Computed values

## CaAg2V4O12 (P4/nbm, no. 125), holes
r2SCAN with spin–orbit coupling results
remark: The holes are so heavy that they may hop rather than move in bands, which the calculation assumes
thermopower at 900 K for a doping level of 1e+18 cm⁻³: 803 uV/K
thermopower at 900 K for a doping level of 1e+19 cm⁻³: 605 uV/K
thermopower at 900 K for a doping level of 1e+20 cm⁻³: 406 uV/K
thermopower at 900 K for a doping level of 1e+21 cm⁻³: 208 uV/K

## C12H12CdN12 (P-1, no. 2), holes
HSE06 with spin–orbit coupling results
remark: The holes are so heavy that they may hop rather than move in bands, which the calculation assumes
thermopower at 900 K for a doping level of 1e+18 cm⁻³: 839 uV/K
thermopower at 900 K for a doping level of 1e+19 cm⁻³: 641 uV/K
thermopower at 900 K for a doping level of 1e+20 cm⁻³: 442 uV/K
thermopower at 900 K for a doping level of 1e+21 cm⁻³: 242 uV/K

## ordered Hf0.5Ti0.5O2 (P2/c, no. 13), holes
r2SCAN with spin–orbit coupling results
thermopower at 900 K for a doping level of 1e+18 cm⁻³: 863 uV/K
thermopower at 900 K for a doping level of 1e+19 cm⁻³: 664 uV/K
thermopower at 900 K for a doping level of 1e+20 cm⁻³: 467 uV/K
thermopower at 900 K for a doping level of 1e+21 cm⁻³: 276 uV/K

## Li2ZnSn (Fm-3m, no. 225), holes
HSE06 with spin–orbit coupling results
thermopower at 900 K for a doping level of 1e+18 cm⁻³: 5 uV/K
thermopower at 900 K for a doping level of 1e+19 cm⁻³: 5 uV/K
thermopower at 900 K for a doping level of 1e+20 cm⁻³: 5 uV/K
thermopower at 900 K for a doping level of 1e+21 cm⁻³: 5 uV/K

## Ca5Ge2N6 (C2/c, no. 15), holes
r2SCAN with spin–orbit coupling results
thermopower at 900 K for a doping level of 1e+18 cm⁻³: 748 uV/K
thermopower at 900 K for a doping level of 1e+19 cm⁻³: 549 uV/K
thermopower at 900 K for a doping level of 1e+20 cm⁻³: 352 uV/K
thermopower at 900 K for a doping level of 1e+21 cm⁻³: 162 uV/K

## NdAlO3 (R-3c, no. 167), electrons
HSE06 hybrid DFT results
thermopower at 900 K for a doping level of 1e+18 cm⁻³: -668 uV/K
thermopower at 900 K for a doping level of 1e+19 cm⁻³: -470 uV/K
thermopower at 900 K for a doping level of 1e+20 cm⁻³: -274 uV/K
thermopower at 900 K for a doping level of 1e+21 cm⁻³: -101 uV/K

## AgZn2GaS4 (I-42m, no. 121), holes
r2SCAN with spin–orbit coupling results
thermopower at 900 K for a doping level of 1e+18 cm⁻³: 797 uV/K
thermopower at 900 K for a doping level of 1e+19 cm⁻³: 599 uV/K
thermopower at 900 K for a doping level of 1e+20 cm⁻³: 401 uV/K
thermopower at 900 K for a doping level of 1e+21 cm⁻³: 211 uV/K

## Sr6Te3SeS2 (C2/m, no. 12), electrons
r2SCAN with spin–orbit coupling results
thermopower at 900 K for a doping level of 1e+18 cm⁻³: -630 uV/K
thermopower at 900 K for a doping level of 1e+19 cm⁻³: -432 uV/K
thermopower at 900 K for a doping level of 1e+20 cm⁻³: -239 uV/K
thermopower at 900 K for a doping level of 1e+21 cm⁻³: -80 uV/K